* WTiCN [Amm2, #38]: SevenNet-0 (machine-learned potential) E_form -0.64 eV/atom
* Nb-Ru compound NbRu3 [Pmm2, #25]: SevenNet-0 (machine-learned potential) E_form -0.07 eV/atom
* strontium lead telluride (Sr3PbTe4) [P4/mmm, #123]: PBEsol E_form -1.39 eV/atom
* TiTe2Se [P21/m, #11]: r²SCAN (remark: doubtful: it includes the strain energy of another functional's geometry) E_form -0.70 eV/atom
* cotunnite-type ZrO2 [Pnma]: RPA@r2SCAN E_form -3.62 eV/atom; vs experiment: ZrO2 (phase not stated): formation enthalpy = -1095 kJ/mol, or -3.782 eV/atom (298 K)
* Rb2TeSOF4 [Cm, #8]: r2SCAN+D4 E_form -2.03 eV/atom
* Mg-Ti-Cu-Pt compound MgTiCuPt [F-43m, #216]: r²SCAN E_form -0.57 eV/atom
* SnCdCu2SeTe3 [Cm, #8]: r²SCAN E_form -0.31 eV/atom
* Sb3AsO4F4 [P1]: HSE06+D3(BJ) (remark: doubtful: it relaxed to a cell whose proportions differ from the given one's by over 8%) E_form -1.71 eV/atom
* tungsten indium oxide (WInO4) [Cmmm, #65]: PBEsol E_form -1.85 eV/atom
* niobium zirconium tantalum silicide (NbZrTa2Si2) [I4mm, #107]: PBEsol E_form -0.63 eV/atom
* W-Cu-Pt compound W2CuPt [Pmmm, #47]: PBEsol E_form 0.05 eV/atom